Q: What does PBEsol + Landauer transport give for interstitial C at the (101) twin boundary in MnP-type NiSi (1.98 solute atoms per nm²) (remark: the same calculation in r2SCAN missed its lab check on pure metals' clean boundaries; a lower structure may exist; the solute changed the boundary's structure; may not be converged)?
A: The specific resistance added to the clean boundary's is -0.1 fΩ m², the specific resistance is 1.51 fΩ m², the mean electron reflection probability is 48.8 % and the Landauer conductance per area is 0.3238 ×10¹⁵ S/m².

Task: estimate the transition-state theory on optB88-vdW//r²SCAN+rVV10 (no better than guessing on published processes) result for the initial uptake of MoCl5 with no inhibitor on pristine W(110) compared with an amorphous Si3N4 surface carrying 4.3 NH2 and 4.3 NH groups per nm² (precursor at 10 Pa) (remark: r2SCAN+rVV10 missed its lab check on sticking probabilities; first steps on ideal surfaces, not a film's selectivity; one patch of a glass that a learned potential made; the slab has a lower form; this approach missed its lab check on selectivity; uptake on Si3N4 may be too high; uptake on W(110) may be too high).
Answer: log10 of the uptake rate on W(110) over that on Si3N4 (250 °C) 0.0, log10 of the uptake rate on W(110) over that on Si3N4 (400 °C) 0.0 and log10 of the uptake rate on W(110) over that on Si3N4 (550 °C) 0.4

Q: What does r²SCAN+rVV10 give for single W atom on freestanding 1H-MoS2 monolayer with two adjacent S vacancies in the top S layer (remark: this method missed its lab check; a lower state that displaces an atom of the sheet isn't counted)?
A: The binding energy (at its deepest site, against the free atom, positive if bound) is 5.67 eV, the energy relative to bulk W (at its deepest site) is 2.69 eV and the energy relative to an adatom on the pristine sheet (at its deepest site) is -3.74 eV.

Task: estimate the transition-state theory on rev-vdW-DF2//r²SCAN+rVV10 result for the reaction C2H5O* + H2O → EtOH + OH* at a full inhibitor layer of ethanol (bound by EtOH + OH* → C2H5O* + H2O; 5.4 per nm²) on a-Al2O3 slab with 7.2 surface OH per nm² (1.11 nm² cell, gas at 10 Pa) (remark: r2SCAN+rVV10 missed its lab check on layers' densities and losses; one patch of a glass that a learned potential made; the loss may only thin the layer; the reference surface relaxed to a lower form; the slab has a lower form).
Answer: log10 of the net rate per site in s⁻¹, ignoring competing reactions (150 °C) 0.0, log10 of the net rate per site in s⁻¹, ignoring competing reactions (250 °C) 0.1, log10 of the net rate per site in s⁻¹, ignoring competing reactions (350 °C) 0.2 and log10 of the net rate per site in s⁻¹, ignoring competing reactions (450 °C) 0.3

Task: estimate the RPBE//rev-vdW-DF2 result for AlH2F adsorbed on Mo(110) (remark: the same calculation in rev-vdW-DF2 missed its lab check on binding energies; some starts fell apart, so it may be short-lived).
Answer: harmonic free energy of adsorption at 10 Pa (200 °C) -1.32 eV, harmonic free energy of adsorption at 10 Pa (300 °C) -1.07 eV and harmonic free energy of adsorption at 10 Pa (400 °C) -0.82 eV

Q: What does transition-state theory on r²SCAN+rVV10 give for tetrakis(dimethylamido)zirconium adsorbed on a full inhibitor layer of acetylacetone (enol) (bound by Hacac → C5H7O2* + ½ H2; 2.7 per nm²) on clean (111) facet of Cu (1.48 nm² cell, gas at 10 Pa) (remark: not checked against measurements; with estimated vibrations)?
A: The log10 of the equilibrium fractional coverage by the intact molecule, ignoring reactions (250 °C) is -9.1.

Task: estimate the HSE06-D3(BJ)//r²SCAN+rVV10 result for the reaction ZrCl3* + F* + SiCl4(g) → ZrCl4* + SiFCl3(g) at a top Zr atom (originally bonded to 6 F) on β-ZrF4 (-111) surface (1.80 nm² cell) (remark: not checked against measurements; a state may be metastable).
Answer: reaction energy of the ligand's uptake 0.28 eV

Q: What does RPBE ΔSCF on r²SCAN+rVV10 geometries give for a C atom (in C6H6N; bonded to H and 2 C, and to W of the surface; C-C 1.43 to 1.46 Å, C-surface W 2.49 Å) of the adsorbed product of the step aniline → NHPh* + H* (aniline dissociates at a bond to H) on uncovered (110) face of tungsten (coverage 0.88 per nm²) (remark: not checked against measurements; the product may have lower forms)?
A: The core-level C 1s binding-energy shift (relative to C bonded to H and 2 C in gaseous aniline, 1.39 and 1.40 Å from its heavy neighbours, after adding the adsorbate-free surface's work function) is -0.60 eV.

Q: What does r2SCAN meta-GGA give for the point defect Mn_Si in Si (net spin 2 μB at charge +1 and 3 μB at charge 0) (remark: may be a broken-symmetry spin state)?
A: The mass-weighted displacement ΔQ between the charge states (+1/0) is 1.39 amu^½ Å and the largest displacement of an atom between the charge states (+1/0) is 0.08 Å.

Q: What does r²SCAN+rVV10 give for dicarbonyl(cyclopentadienyl)(ethyl)ruthenium adsorbed on a full inhibitor layer of acetic acid (bound by AcOH → C2H3O2* + ½ H2; 7.6 per nm²), less one molecule per cell, on clean (0001) facet of Ru (1.57 nm² cell)?
A: The shortest distance from the molecule's H to an inhibitor's H is 2.31 Å, the height of the precursor's Ru above the undisturbed layer's top heavy atom is 3.7 Å and the net Bader charge of the adsorbed molecule is 0.00 e.

Q: What does ωB97M-V/SMD//B3LYP-D4 give for the second transition state in the aqueous oxidation of the Ge-H bond of Ge(OH)3-H by H2O2 (3 further explicit waters, etchant at 1 mol/L, multistep oxidation; at this point: H-O forms, Ge-H breaks and O-O breaks) (remark: probably too high, as this functional overestimates saddles with a long O-O bond)?
A: The Ge-H Wiberg bond order (bond to the leaving group) is 0.61, the intrinsic atomic orbital charge on the central Ge is 1.53 e and the intrinsic atomic orbital charge on the leaving H is -0.06 e.

Q: What does scalar-relativistic Hartree-Fock give for the Cl–Cd pair (neutral atoms, isolated) (lowest electronic state found, classical scattering by the repulsive part of the potential, by centre-of-mass energy) (remark: not checked against measurements)?
A: The momentum-transfer cross section (at 100 eV) is 4.09 Å², the momentum-transfer cross section (at 300 eV) is 2.46 Å² and the momentum-transfer cross section (at 1000 eV) is 1.31 Å².